Simulation summary

r2SCAN+rVV10 gives the reaction Ru(C5H5)* + H2 → RuH* + CpH on amorphous SiO2 with 4.1 OH per nm², carrying the product of O-H* + RuCp2 → O-Ru(C5H5)* + CpH (cell footprint 1.45 nm²) (remark: not checked against measurements; a lower path may exist; a structure isn't fully relaxed; one patch of a glass that a learned potential made; the precursor's own reaction is doubtful; the slab has a lower form) an energy barrier with respect to the adsorbed state of 1.33 eV and an E_TS − E(separated reactants) of 0.94 eV.
ωB97M-V//ωB97X-D3(BJ) predicts that the reaction CCl2BrI(g) + e⁻ → CClBrI⁺(g) + Cl⁻(g) + e⁻ (remark: not checked against measurements) has a 0 K thermochemical threshold energy of 7.05 eV.
transition-state theory on r2SCAN+rVV10 gives the reaction Ru(tmm)(CO)3 → Ru(tmm)(CO)2* + CO* (Ru(tmm)(CO)3 = tricarbonyl(trimethylenemethane)ruthenium) at a full inhibitor layer of aniline (bound by aniline → C6H6N* + ½ H2; 2.6 per nm²), less one molecule per cell, on bare Mo(110) (1.54 nm² cell, gas at 10 Pa) (remark: not checked against measurements; from a constrained structure, not a true saddle; the product can fall back, so it assumes a further step that takes 1 s; with estimated vibrations) a log10 of the net rate per site in s⁻¹ at 150 °C, ignoring competing reactions of -13.3, a log10 of the net rate per site in s⁻¹ at 250 °C, ignoring competing reactions of -10.7 and a log10 of the net rate per site in s⁻¹ at 350 °C, ignoring competing reactions of -8.9.
ωB97M-V//ωB97X-D3(BJ) predicts that gaseous Mo(CO)3(PF3) (name: tricarbonyl(trifluorophosphine)molybdenum) has a C 2p component of the MO hosting the attached electron after geometry relaxation of the anion of 34 %, a Mo 4d component of the MO hosting the attached electron after geometry relaxation of the anion of 24 %, a Mo 5s component of the MO hosting the attached electron after geometry relaxation of the anion of 14 %, an O 2p component of the MO hosting the attached electron after geometry relaxation of the anion of 13 %, a P 3s component of the MO hosting the attached electron after geometry relaxation of the anion of 4 % and a contribution from outside the free atoms' occupied shells to the extra electron's orbital in the optimised anion of 7 %.
r2SCAN+rVV10 gives polar orthorhombic ZrO2 (space group 29) with cation-site Y at 6.25% and compensating O vacancies on 1.56% of the O sublattice (film orientation (111), biaxial strain -2%, one Zr30Y2O63 SQS, switching path: uniform, via tetragonal) (remark: this method missed its lab check; real films switch at far lower fields) an E_c,int from the path's maximum slope, forward direction of 8.0 MV/cm and a theoretical intrinsic coercivity from the steepest slope of the polarization-reversal path, backward of 6.0 MV/cm.
r2SCAN + T-matrix and Boltzmann transport gives a vacancy on Si's site in zinc-blende GeSi [F-43m] (ordered model, charge +2, no free-carrier scattering) (remark: this method missed its lab check on dopants that give free carriers; the change in the bonds probably reaches beyond the atoms calculated; the real, disordered material conducts heat much less well; a lower structure may have been missed; this charge state may not be the stable one; rough, as an atom is too loosely held to be harmonic; sensitive to a small gap between the defect's levels) a κ_L at room temperature with 1 × 10¹⁷ defects/cm³ of 124 W m-1 K-1, a phononic thermal conductivity at room temperature with 1 × 10¹⁸ defects per cubic centimeter of 108 W m-1 K-1, a lattice thermal conductivity κ_l (300 K, 1e19 defects/cm³) of 64.8 W m-1 K-1 and a κ_L at room temperature with 1 × 10²⁰ defects/cm³ of 23.5 W m-1 K-1.
HSE06 on r2SCAN geometries predicts that Na_Ga at a c-type screw threading dislocation in hexagonal gallium nitride (GaN) [P63mc, no. 186] (b = [0001], line direction [0001], lowest-energy core found, one defect every 10.4 Å along the line) (remark: not checked against measurements) has a -1/-2 charge-state transition energy in the bulk crystal, away from the dislocation, referenced to the bulk valence band edge of 1.07 eV.
optB88-vdW//rev-vdW-DF2 gives the step with initial state cyclo[C(CH(CH3)2)CH2CH2C(CH3)CHCH]* and final state cyclo[C(CH(CH3)2)CHCH2C(CH3)CHCH]* + H* on Ru (10-11) (remark: not checked against measurements) an energy of reaction with all species adsorbed separately of -0.66 eV.
harmonic transition-state theory on RPBE//rev-vdW-DF2 gives the elementary step CH3F* + * → CH3* + F* on W(110) a log10 k_f(200 °C) in s⁻¹ of 5.0, a log10 k_f(300 °C) in s⁻¹ of 6.4, a log10 k_f(400 °C) in s⁻¹ of 7.5, a log10 of the reverse rate constant in s⁻¹ at 300 °C, per site at unit coverages of -9.6 and a log10 of the probability of reaction per surface impingement from the gas at 300 °C of -9.6.
HSE06 on r2SCAN geometries predicts that an O atom (bonded to 2 In and 1 Zn; 3.94 Å from the defect) at interstitial H (charge -1; as a hydroxyl; nearest metals Zn at 2.3 Å, Zn at 2.4 Å, In at 2.5 Å, In at 2.7 Å and In at 3.3 Å) in amorphous 2:1:2 indium-gallium-zinc oxide (remark: such values missed their lab check; a learned potential made the glass; metals trap two of the electrons, and in HSE06 such forms are almost never as stable as charge +1; includes a lasting rearrangement of the glass) has a ¹⁷O quadrupole coupling C_Q (eQV_zz/h) of 3.89 MHz.
DD-RSH-CAM gives interstitial F in YAl3N4 [Cm] (an ordered alloy) a nearest-neighbour F–Al distance, charge state -1 of 1.94 Å.
PBE0-D3(BJ)//ωB97X-D3(BJ) predicts that the gas-phase reaction C6H5NH2 + Si(OCH3)(OSiH3)3 → Si(OH)(OSiH3)3 + C6H5NHCH3 (second reactant: a molecular model of a methoxy group; surface modeled: silica) (remark: not checked against measurements) has a H(products) − H(reactants) at 298 K of -26.2 kJ/mol.
DFT-r2SCAN predicts that Si on Ga's site next to interstitial H in CuAu-I ordered InGaAs2 [P-4m2] (In and Ga in alternate (001) planes (the real alloy is mostly random), charge 0) (remark: such values missed their lab check, which had only other elements; one k-point can split like atoms by about 0.3 eV) has an In 3d binding-energy shift from the defect-free crystal in the initial-state approximation (average of 2 atoms 3.1 Å from the defect center) of -0.01 eV, an initial-state shift in Ga 2p core-electron binding energy (ΔCEBE) from its perfect-crystal value, for a single atom 3.1 Å from the defect center of -0.02 eV, an In 3d binding-energy shift from the defect-free crystal in the initial-state approximation (average of 2 atoms 4.4 Å from the defect center) of 0.07 eV, a Ga 2p binding-energy shift from the defect-free crystal in the initial-state approximation (average of 2 atoms 4.5 Å from the defect center) of 0.04 eV, an In 3d binding-energy shift from the defect-free crystal in the initial-state approximation (average of 2 atoms 4.5 Å from the defect center) of 0.07 eV and an initial-state shift in Ga 2p core-electron binding energy (ΔCEBE) from its perfect-crystal value, for a single atom 5.4 Å from the defect center of -0.09 eV.
r2SCAN-D4//ωB97X-D3(BJ) predicts that the gas-phase dissociative ionization e⁻ + Nb(NMe2) → Nb⁺ + NMe2 + 2 e⁻ (remark: not checked against measurements; an atom's spin-orbit lowering may be too small) has a 0 K thermochemical threshold energy of 10.41 eV.
transition-state theory on rev-vdW-DF2//r2SCAN+rVV10 predicts that the reaction HfCp(NMe2)3 → Hf(C5H5)(NMe2)2* + NMe2* (HfCp(NMe2)3 = (cyclopentadienyl)tris(dimethylamido)hafnium) on pristine C54-TiSi2(001) (at a gas pressure of 10 Pa, in a 1.57 nm² simulation cell) (remark: this method missed its lab check on sticking probabilities; a higher saddle may lie on the way; other bonds change too; the slab has a lower form) has a log10 of the backward rate constant (s⁻¹) at 250 °C of 9.6.
ωB97M-V//ωB97X-D3(BJ) predicts that the gas-phase DEA channel CH3CF=CH2 + e⁻ → CH2CFCH2⁻ + H (parent molecule: 2-fluoropropene) (remark: not checked against measurements) has a 0 K thermochemical threshold energy of 2.89 eV.